At the DD-r2SCAN + one-dimensional multiphonon theory with HSE06 coupling level, interstitial W in zinc-blende GaAs in F-43m (net spin 3 μB at charge +3 and 2 μB at charge +2) (remark: depends on where the coupling is taken; such values missed their lab check badly, and real capture can be far faster) shows a direct nonradiative multiphonon hole capture cross section at room temperature, initial charge state +2 of 2e-18 cm².
According to HSE06 + one-dimensional multiphonon theory, Hf on In's site next to interstitial F in InGaZnO4 in P2/m (with its cations ordered, on the In site with 6 O neighbours at a mean 2.19 Å, net spin 1 μB at charge +1 and 0 μB at charge 0, in a metastable form at charge +1) (remark: other routes probably dominate; such values missed their lab check badly, and real capture can be far faster) has a direct multiphonon electron capture cross-section at room temperature, charge state +1 of 3.3e-17 cm², a direct multiphonon electron capture cross-section at 150 K, charge state +1 of 1.8e-17 cm², a direct multiphonon electron capture cross-section at 450 K, charge state +1 of 4.2e-17 cm², an electron capture coefficient C$_{n}$ at room temperature by direct multiphonon capture, initial charge state +1 of 7.7e-10 cm³/s and a local Arrhenius activation energy of the electron-capture cross-section σ$_{n}$ at about 300 K, trap charge +1 before capture of 0.02 eV.
At the DD-r2SCAN + one-dimensional multiphonon theory with HSE06 coupling level, Co on Ge's site in rutile GeO2 in P42/mnm (net spin 1 μB at charge 0 and 0 μB at charge -1) (remark: a lower electronic state was found; other routes probably dominate; depends on where the coupling is taken; such values missed their lab check badly, and real capture can be far faster) shows a direct nonradiative multiphonon hole capture cross section at room temperature, initial charge state -1 of 5.2e-16 cm².
According to HISS + one-dimensional multiphonon theory with HSE06 coupling, the Mg$_{Si}$–H$_{i}$ pair in β-silicon nitride (μ$_{tot}$(q = 0) = 1 μB, μ$_{tot}$(q = -1) = 0 μB, q = -1 in a metastable atomic configuration) (remark: from an extrapolated curve; near or past the s-wave limit, so it only shows fast capture; such values missed their lab check badly, and real capture can be far faster) has a direct nonradiative multiphonon hole capture cross section at room temperature, initial charge state -1 of 7.1e-14 cm².
At the HSE06 + one-dimensional multiphonon theory level, the Zr$_{Cd}$ defect in zinc-blende cadmium telluride in F$\bar{4}$3m, #216 (overall spin moment 0 μB when the defect charge is +2, 1 μB when it is +1) (remark: other routes probably dominate; such values missed their lab check badly, and real capture can be far faster) shows a direct multiphonon electron capture cross-section at room temperature, charge state +2 of 4.5e-23 cm², a direct multiphonon electron capture cross-section at 150 K, charge state +2 of 1.8e-24 cm², a direct multiphonon electron capture cross-section at 450 K, charge state +2 of 1.6e-22 cm², an electron capture coefficient C$_{n}$ at room temperature by direct multiphonon capture, initial charge state +2 of 1.7e-15 cm³/s and a local Arrhenius activation energy of the electron-capture cross-section σ$_{n}$ at about 300 K, trap charge +2 before capture of 0.10 eV.
According to r2SCAN + one-dimensional multiphonon theory with HSE06 coupling, the C$_{Si}$–Mg$_{Si}$ pair in 4H-silicon carbide (hexagonal and quasi-cubic Si sites, net spin 2 μB at charge 0 and 1 μB at charge -1, metastable configuration at charge -1) (remark: the spin is unsure; near or past the s-wave limit, so it only shows fast capture; such values missed their lab check badly, and real capture can be far faster) has a direct nonradiative multiphonon hole capture cross section at room temperature, initial charge state -1 of 4.6e-14 cm².
At the DD-r2SCAN + one-dimensional multiphonon theory with HSE06 coupling level, the H$_{i}$ defect in C-type scandia (overall spin moment 1 μB when the defect charge is 0, 0 μB when it is -1) (remark: one charge is never the lowest (negative U); such values missed their lab check badly, and real capture can be far faster) shows a direct multiphonon electron capture cross-section at room temperature, charge state 0 of 1.2e-24 cm².
According to r2SCAN + one-dimensional multiphonon theory with HSE06 coupling, the Co$_{Ti}$ defect in rutile titanium dioxide (overall spin moment 4 μB when the defect charge is -1, 3 μB when it is -2) (remark: the spin is unsure; a lower electronic state was found; depends on the cell's size; the host also self-traps holes; from an extrapolated curve; other routes probably dominate; depends on where the coupling is taken; such values missed their lab check badly, and real capture can be far faster) has a direct nonradiative multiphonon hole capture cross section at room temperature, initial charge state -2 of 4.7e-19 cm².
At the DD-r2SCAN + one-dimensional multiphonon theory with HSE06 coupling level, Ir on Zn's site in wurtzite ZnO in P63mc (net spin 0 μB at charge +3 and 1 μB at charge +2) (remark: from an extrapolated curve; other routes probably dominate; such values missed their lab check badly, and real capture can be far faster) shows a direct multiphonon electron capture cross-section at room temperature, charge state +3 of 2.2e-18 cm².
At the DD-r2SCAN + one-dimensional multiphonon theory with HSE06 coupling level, the P$_{N}$ defect in wurtzite aluminum nitride in P6$_{3}$mc, #186 (μ$_{tot}$(q = +2) = 0 μB, μ$_{tot}$(q = +1) = 1 μB, q = +2 in a metastable atomic configuration) (remark: a lower electronic state was found; one vibration describes it poorly; such values missed their lab check badly, and real capture can be far faster) shows a direct nonradiative multiphonon hole capture cross section at room temperature, initial charge state +1 of 9.7e-17 cm².
According to HISS + one-dimensional multiphonon theory with HSE06 coupling, the N$_{O}$ defect in alpha-aluminum oxide in R$\bar{3}$c, #167 (overall spin moment 1 μB when the defect charge is 0, 0 μB when it is -1) (remark: other routes probably dominate; such values missed their lab check badly, and real capture can be far faster) has a direct nonradiative multiphonon hole capture cross section at room temperature, initial charge state -1 of 5.7e-20 cm².
At the r2SCAN + one-dimensional multiphonon theory with HSE06 coupling level, Be on C's site next to O on C's site in C in Fd-3m (net spin 1 μB at charge -1 and 0 μB at charge -2) (remark: such values missed their lab check badly, and real capture can be far faster) shows a direct multiphonon electron capture cross-section at room temperature, charge state -1 of 1.3e-18 cm².
According to HSE06 + one-dimensional multiphonon theory, the C$_{O}$–V$_{O}$ pair in monoclinic hafnia (at O sites with 3 Hf neighbors (average 2.08 Å) and 3 Hf neighbors (average 2.08 Å), spin moment 1 μB in the +3 charge state and 0 μB in the +2 charge state, with the +2 charge state in a metastable structure) (remark: it has rearranged away from the named sites; one charge is never the lowest (negative U); other routes probably dominate; depends on where the coupling is taken; such values missed their lab check badly, and real capture can be far faster) has a direct multiphonon electron capture cross-section at room temperature, charge state +3 of 7.9e-22 cm², a direct multiphonon electron capture cross-section at 150 K, charge state +3 of 1.3e-22 cm², a direct multiphonon electron capture cross-section at 450 K, charge state +3 of 6.8e-21 cm², an electron capture coefficient C$_{n}$ at room temperature by direct multiphonon capture, initial charge state +3 of 7.4e-15 cm³/s and a local Arrhenius activation energy of the electron-capture cross-section σ$_{n}$ at about 300 K, trap charge +3 before capture of 0.11 eV.
At the DD-r2SCAN + one-dimensional multiphonon theory with HSE06 coupling level, C on O's site next to interstitial H in HfZrO4 in Pc (on the O site with 1 Hf + 2 Zr neighbours at a mean 2.11 Å, net spin 0 μB at charge +3 and 1 μB at charge +2, in a metastable form at charge +2) (remark: it has rearranged away from the named sites; one charge is never the lowest (negative U); the carrier changes its orbital on the way; from an extrapolated curve; near or past the s-wave limit, so it only shows fast capture; such values missed their lab check badly, and real capture can be far faster) shows a direct multiphonon electron capture cross-section at room temperature, charge state +3 of 1e-12 cm².
According to HSE06 + one-dimensional multiphonon theory, the La$_{Ca}$ defect in fluorite calcium fluoride (μ$_{tot}$(q = 0) = 1 μB, μ$_{tot}$(q = -1) = 0 μB, q = 0 in a metastable atomic configuration) (remark: near or past the s-wave limit, so it only shows fast capture; such values missed their lab check badly, and real capture can be far faster) has a direct multiphonon electron capture cross-section at room temperature, charge state 0 of 5.7e-14 cm², a direct multiphonon electron capture cross-section at 150 K, charge state 0 of 8.3e-14 cm², a direct multiphonon electron capture cross-section at 450 K, charge state 0 of 4.5e-14 cm², an electron capture coefficient C$_{n}$ at room temperature by direct multiphonon capture, initial charge state 0 of 9e-07 cm³/s and a local Arrhenius activation energy of the electron-capture cross-section σ$_{n}$ at about 300 K, trap charge 0 before capture of -0.01 eV.
At the r2SCAN + one-dimensional multiphonon theory with HSE06 coupling level, the H$_{i}$ defect in zinc-blende ZnS (overall spin moment 0 μB when the defect charge is +1, 1 μB when it is 0) (remark: a lower electronic state was found; one charge is never the lowest (negative U); one vibration describes it poorly; such values missed their lab check badly, and real capture can be far faster) shows a direct nonradiative multiphonon hole capture cross section at room temperature, initial charge state 0 of 2.3e-18 cm².